- Ag<sub>5</sub>Au<sub>2</sub> (C2/c): DFT (r2SCAN) orbital-resolved DOS at E<sub>F</sub> for Ag 4d (eV⁻¹ per Ag atom) 0.042, orbital-resolved DOS at E<sub>F</sub> for Au 5d (eV⁻¹ per Au atom) 0.068